DFT results

At the DFT-r2SCAN level, gamma-bismuth tungstate (T = 300 K) shows a lattice thermal conductivity (a) of 2.3 W/(m K), a lattice thermal conductivity (b) of 1.1 W/(m K) and a lattice thermal conductivity (c) of 2.5 W/(m K).
At the DFT-r2SCAN level, ZnGeN2 (space group P21/c) (at 600 K) shows a lattice thermal conductivity (a) of 15 W/(m K), a lattice thermal conductivity (b) of 17 W/(m K) and a lattice thermal conductivity (c) of 19 W/(m K).
At the DFT-r2SCAN level, magnesium chromium selenide (MgCrSe₂) (space group P4/mmm) (T = 600 K) (remark: metallic, and in good metals electrons carry most of the heat; the lattice part leaves out scattering by electrons, so may be too high) shows a lattice thermal conductivity (a) of 3.4 W/(m K), a lattice thermal conductivity (b) of 3.4 W/(m K) and a lattice thermal conductivity (c) of 3.0 W/(m K).
At the r²SCAN+rVV10 level, sodium calcium bromide (Na₂Ca₃Br₈) (space group C2/m) (T = 300 K) shows a lattice thermal conductivity (a) of 0.48 W/(m K), a lattice thermal conductivity (b) of 0.73 W/(m K) and a lattice thermal conductivity (c) of 0.81 W/(m K).